## alpha-NaHg, r2SCAN cell and atomic positions, with b > a > c
r²SCAN+SOC results
product ρλ of resistivity and mean free path (constant mean free path, along a): 16.5 ×10⁻¹⁶ Ω m²
product ρλ of resistivity and mean free path (constant mean free path, along b): 38.1 ×10⁻¹⁶ Ω m²
product ρλ of resistivity and mean free path (constant mean free path, along c): 17.3 ×10⁻¹⁶ Ω m²
product ρλ of resistivity and mean free path (constant mean free path, from the conductivity's mean over directions): 20.7 ×10⁻¹⁶ Ω m²

## In-Ga-Zn oxide (amorphous, 5:1:6 metal atomic ratio), 10 non-hydroxyl O atoms (those within 4 Å of the defect) at interstitial H (charge +1; as a hydroxyl; nearest metals Zn at 2.5 Å, In at 2.5 Å, Ga at 2.6 Å, Zn at 2.7 Å and Zn at 3.0 Å)
DFT (r2SCAN) results
remark: not checked against measurements; a learned potential made the glass; includes a lasting rearrangement of the glass; without the cell's charged background, about 0.2 eV higher per unit of positive charge
mean initial-state O 1s binding-energy shift (relative to the same atoms without the defect): 0.06 eV

## gas-phase dissociative electron attachment e⁻ + GaMe(NEt2) → Ga(NEt2) + CH3⁻
r²SCAN-D4//ωB97X-D3(BJ) results
remark: not checked against measurements
thermochemical threshold energy at 0 K: 1.20 eV

## gaseous Co(EtCp), name: (ethylcyclopentadienyl)cobalt
binary-encounter-Bethe (BEB) theory on Hartree-Fock orbitals with an ωB97M-V threshold results
remark: not checked against measurements; Hartree-Fock's electronic state may differ from DFT's
peak total electron-impact ionization cross section: 18.1 Å²
electron energy at the peak of the ionization cross section: 76 eV

## HCOOH/Si(100)-(2×1)-H (one H bonded to each dimer atom), molecular adsorption, coverage 0.85 nm⁻²
HSE06-D3//r²SCAN+rVV10 results
remark: not checked against measurements; at best metastable, as a reacted form is lower in r2SCAN+rVV10
adsorption energy (negative if bound): -0.31 eV

## freestanding Hf$_{0.5}$Zr$_{0.5}$O$_{2}$ membrane with (111) faces and 4 cation layers, derived from the monoclinic P21/c polymorph, Hf and Zr ordered on alternating planes, unpassivated
one-shot HSE06 on r²SCAN+rVV10 orbitals and geometries results
remark: not checked against measurements; the k-mesh can miss a band edge
ionisation energy (mean of both faces): 7.88 eV
electron affinity (mean of both faces): 2.32 eV
theoretical band gap (counting any surface states): 5.55 eV

## β-Si$_{3}$N$_{4}$(0001) surface with 6.0 NH$_{2}$ and 6.0 NH groups per nm², surface N atom (bonded to 2 H and Si, and to Hf of the adsorbate; donating an H bond to N; level with the adsorbate-free surface's top heavy atom) beside intact adsorbed HfCl4, adsorbate coverage of 0.67 per nm²
r²SCAN ΔSCF on r²SCAN+rVV10 geometries results
remark: its lab check passed, but had no case like this
core-level N 1s binding energy (from the vacuum level of the adsorbate-free surface, calibrated to one measured line): 402.70 eV
core-level N 1s binding-energy shift (relative to the substrate's own line): 2.28 eV
initial-state part of the N 1s shift (relative to the substrate's own line): 1.74 eV
final-state (screening) part of the N 1s shift (relative to the substrate's own line): 0.54 eV

## gaseous Se(CF3)Cl
PBE0-D3(BJ) results
Se-C distance (centre to ligand): 1.968 Å
Se-Cl distance (centre to ligand): 2.144 Å
intrinsic atomic orbital charge on the central Se: 0.27 e
Bader charge on the central Se: 0.49 e

## hydroxylated ZrO$_{2}$(-111) in the monoclinic phase, with 4.5 bridging OH/nm², tricarbonyl(trimethylenemethane)ruthenium adsorbed on a full inhibitor layer of acetylacetone (enol) (bound by Hacac + OH* → C5H7O2* + H2O; 3.0 per nm²), in-plane cell area 1.33 nm², pressure of the gas 10 Pa
transition-state theory on rev-vdW-DF2//r²SCAN+rVV10 results
remark: not checked against measurements; with estimated vibrations
log10 of the equilibrium fractional coverage by the intact molecule, ignoring reactions (250 °C): -10.4

## α-cristobalite SiO$_{2}$(101) surface with 4.9 single silanol groups per nm², C atom (in a molecule with no bond to the surface; bonded to 2 H and 2 C; one of 2 alike) of intact adsorbed BuSH, adsorbate coverage of 0.61 per nm²
r²SCAN ΔSCF on r²SCAN+rVV10 geometries results
remark: not checked against measurements
core-level C 1s binding-energy shift (relative to C bonded to 2 H and 2 C in gaseous BuSH, 1.52 and 1.53 Å from its heavy neighbours): -0.46 eV
initial-state part of the C 1s shift (relative to C bonded to 2 H and 2 C in gaseous BuSH, 1.52 and 1.53 Å from its heavy neighbours): 0.18 eV
final-state (screening) part of the C 1s shift (relative to C bonded to 2 H and 2 C in gaseous BuSH, 1.52 and 1.53 Å from its heavy neighbours): -0.64 eV

## RhAl in Pm-3m, No. 221, Ge on Al's site at the antiphase boundary on (110), displacement vector 1/2[1-11], after lateral displacement from the ideal structure
DFT (r2SCAN) results
remark: not checked against measurements
segregation energy (on the site nearest the fault plane, negative if bound): -0.960 eV

## reaction SiN(CH3)2* + H* → HN(CH3)2* + Si* on Si-terminated C49-TiSi2(021) (axes a < c < b)
r²SCAN+rVV10//rev-vdW-DF2 results
remark: the same calculation in rev-vdW-DF2 missed its lab check; the saddle is only one stage's, and another may be higher; DFT didn't follow the whole path
activation barrier from the separately adsorbed reactants: 1.47 eV

## bare Ru(0001), reaction Pt(MeCp)Me3 → C9H15Pt* + H* (dissociative adsorption), 1.01 nm² cell
rev-vdW-DF2//r²SCAN+rVV10 results
remark: not checked against measurements
adsorption energy before reaction (negative if bound): -1.39 eV
reaction energy (from the separated reactants to the product): -1.95 eV
reaction energy (from the separated reactants to the product, at the best site found): -2.08 eV

## wurtzite InN in P6$_{3}$mc, No. 186, point defect Zn$_\text{In}$, q = -1, defect density 1×10²⁰ cm⁻³, without phonon-carrier scattering, orientational average
PBEsol (partly with r²SCAN force constants) + T-matrix and Boltzmann transport results
remark: the same calculation in r2SCAN missed its lab check on dopants that give free carriers; the defect's scattering is probably a little low; the host's gap nearly or wholly closes in this functional
lattice thermal conductivity at 300 K (with only the defect's force-constant change): 85.5 W/(m K)

## diamond-cubic Ge in Fd-3m, No. 227, interstitial fluorine (F$_\text{i}$) diffusion, path: the lowest for long-range travel, charge -1
hybrid DFT (HSE06) results
migration barrier: 0.66 eV

## Gd,Ga-codoped polar orthorhombic (Pca2_1) ZrO$_{2}$ with Gd on 6.25% and Ga on 6.25% of the cation sites and compensating vacancies on 3.12% of the O sites, stress-free, one Zr$_{28}$Gd$_{2}$Ga$_{2}$O$_{62}$ SQS, monodomain, 1 = long axis, 3 = polarization direction with fluorite as the nonpolar reference
r²SCAN+rVV10 results
remark: not checked against measurements; functionals disagree widely
piezoelectric constant d33,f of a clamped film (along c): -0.07 pm/V

## polar orthorhombic (Pca21) Hf0.5Zr0.5O2 with Sc on 12.5% of the cation sites and Ta on 12.5% of the cation sites, stress-free, one quasi-random Hf12Zr12Sc4Ta4O64 cell, uniform polarization reversal with the polar and spacer layers swapping roles
DFT (PBEsol) results
remark: not checked against measurements
energy of the reversed state relative to the start, with the dopants left in place: 1.3 meV per formula unit
spontaneous polarization (half the charge switched along c): 55.0 μC/cm²

## Gd,Nb:HfO$_{2}$, orthorhombic Pbcn, 3.12% Gd + 3.12% Nb on cation sites, unstressed, disorder represented by a single Hf$_{30}$GdNbO$_{64}$ quasirandom cell
DFT (LDA) results
remark: not checked against measurements
shortest edge of the pseudocubic cell: 4.899 Å
middle edge of the pseudocubic cell: 5.147 Å
longest edge of the pseudocubic cell: 5.636 Å

## Li$_{2}$Pd$_{3}$B in P4$_{3}$32, No. 212, at the r2SCAN equilibrium geometry
DFT (PBEsol) results
product ρλ of resistivity and mean free path (constant mean free path): 22.2 ×10⁻¹⁶ Ω m²

## single Li atom on unsupported 1H-phase MoSe$_{2}$ monolayer with a pore left by removing one Mo and its full shell of six Se
rev-vdW-DF2 on r²SCAN+rVV10 geometries results
remark: not checked against measurements; the top is a crossing of two electronic states; the empty opening is metastable; assumes that the spin changes freely; leaving the opening costs more
barrier to pass through the sheet from where it lands: 0.04 eV

## In-Ga-Zn oxide (amorphous, 4:1:1 metal atomic ratio), In atom (bonded to 5 O; 3.18 Å from the defect) at interstitial H (charge -1; as a hydroxyl; nearest metals Ga at 2.5 Å, In at 2.6 Å, In at 2.7 Å, Ga at 2.8 Å and In at 3.1 Å)
DFT (r2SCAN) results
remark: such values missed their lab check, which had only other elements; a learned potential made the glass; metals trap two of the electrons, and in HSE06 such forms are almost never as stable as charge +1; includes a lasting rearrangement of the glass
quadrupole coupling C_Q of ¹¹⁵In: 302 MHz
field-gradient asymmetry η: 0.49

## N on O's site in amorphous InGaZnO4, at an O site originally bonded to Ga at 1.92 Å, Zn at 1.94 Å, Zn at 1.99 Å, Zn at 2.06 Å
DD-PBE0 results
remark: a learned potential made the glass; not checked against measurements, and a related check on crystals missed; a single hole may be bound too weakly; one site in one model
effective correlation energy U: -0.41 eV

## fluorinated α-Al2O3(0001), with 10.2 F per nm², ligand transfer F* + Hacac → acac* + HF, which hands acac to a top Al atom (originally bonded to 2 O and 2 F), 1.37 nm² cell
transition-state theory on RPBE//r²SCAN+rVV10 results
remark: r2SCAN+rVV10 missed its lab check on barriers; the starting site has a lower form
log10 of the rate constant of crossing the barrier in s⁻¹ (from the adsorbed state, 150 °C): 3.4
log10 of the rate constant of crossing the barrier in s⁻¹ (from the adsorbed state, 250 °C): 5.2
log10 of the rate constant of crossing the barrier in s⁻¹ (from the adsorbed state, 350 °C): 6.3

## ZnSe in F-43m, No. 216, cleavage on the (110) plane, cleaved between atomic layers 2.00 Å apart, each surface terminated by both Zn and Se
PBEsol on rescaled r²SCAN geometries results
remark: not checked against measurements
relaxed work of separation (both faces together, in the 1×1 cell): 0.827 J/m²
rigid work of separation (both faces together, unrelaxed): 1.564 J/m²
peak traction (in rigid separation, estimated at r2SCAN's peak opening): 11.3 GPa

## GaSe(1L)/Ga$_{2}$Se$_{3}$(1L) stack (polar Ga$_{2}$Se$_{3}$, α-In$_{2}$Se$_{3}$ prototype), (1×1)/(1×1) heterostructure, polar layer lattice-matched by strain and polarized away from the GaSe on its six-coordinate side
rev-vdW-DF2 with spin-orbit coupling results
remark: not checked against measurements
valence band maximum relative to the vacuum above (at 0.21 of the way from Γ to K): -5.799 eV
share of the valence band maximum on layer 1 from the bottom: 26 %
share of the valence band maximum on layer 2 from the bottom: 74 %
conduction band minimum relative to the vacuum above (at Γ): -5.008 eV
share of the conduction band minimum on layer 1 from the bottom: 87 %
share of the conduction band minimum on layer 2 from the bottom: 13 %

## gaseous Ru(acac)(CO)2⁺, singlet, cation of: (acetylacetonato)dicarbonylruthenium
ωB97X-D3(BJ) results
shortest Ru-O distance (center to ligand): 1.945 Å
longest Ru-O distance (center to ligand): 1.962 Å
shortest Ru-C distance (center to ligand): 1.841 Å
longest Ru-C distance (center to ligand): 1.958 Å
C-Ru-C angle: 90 degrees
smallest C-Ru-O angle: 89 degrees

## Ir(111), with a quarter layer of O in fcc hollows (2×2), C atom (bonded to 2 H and 2 C; 4.1 Å above the adsorbate-free surface's top heavy atom) of intact adsorbed Ru(EtCp)2, coverage 0.98 per nm²
r²SCAN ΔSCF on r²SCAN+rVV10 geometries results
remark: its lab check passed, but had no case like this; partly dissociated, with a bond stretched by over 18%; the hole is probably overscreened in this small cell; a charge-transfer final state, so the main line may lie higher
core-level C 1s binding energy (from the Fermi level, calibrated to one measured line): 285.84 eV

## polar orthorhombic (Pca21) Hf0.5Zr0.5O2 with Gd on 6.25% of the cation sites and compensating vacancies on 1.56% of the O sites, (001) film at -1% biaxial strain, one quasi-random Hf15Zr15Gd2O63 cell, lowest unconstrained path found for polarization reversal in 32 formula units
DFT (r2SCAN) results
remark: not checked against measurements
switching barrier: 31.1 meV per formula unit

## clean (111)B surface of GaAs with 2×2 reconstruction, reaction H2(g) → H* + H* (dissociative adsorption) at two atoms of one trimer (bare As and bare As), surface cell area 1.66 nm²
transition-state theory on r²SCAN+rVV10 results
remark: this method missed its lab check on barriers
log10 of the rate of crossing the barrier in s⁻¹ (from the gas at 1 Torr, per free site, 400 °C): -11.2
log10 of the rate of crossing the barrier in s⁻¹ (from the gas at 1 Torr, per free site, 550 °C): -8.3
log10 of the rate of crossing the barrier in s⁻¹ (from the gas at 1 Torr, per free site, 700 °C): -6.3

## SiHCl$_{3}$ adsorbate on the CoSi(100) slab with mixed Co–Si termination and a pre-existing O adlayer of 7.7 atoms/nm², 1.17 nm² surface supercell
rev-vdW-DF2 results
remark: this method missed its lab check on clean surfaces; the surface itself rearranges; the layer rearranges into a lower form than its reference; an adsorbed state may be short-lived; it may split as it lands; a pose with a barely broken bond is lower; the layer has a lower arrangement that the search missed; it binds differently on the clean surface
change in adsorption energy from the clean surface (positive if weaker): 0.35 eV

## CH$_{2}$CHCC(a) → CHCHCC(a) + H(a) on the Mo(111) facet
r²SCAN+rVV10//rev-vdW-DF2 results
remark: not checked against measurements
reaction energy (each species adsorbed separately): -0.33 eV

## polar orthorhombic (Pca21) Hf0.5Zr0.5O2 with Al on 6.25% of the cation sites and compensating vacancies on 1.56% of the O sites, (111) film at -2% biaxial strain, one quasi-random Hf15Zr15Al2O63 cell, single domain, axis 1 the long one and 3 along the polarization as counted from fluorite
r²SCAN+rVV10 results
remark: not checked against measurements; the polar phase is strongly distorted
elastic constant C44: 20 GPa
elastic constant C55: 47 GPa
elastic constant C66: 56 GPa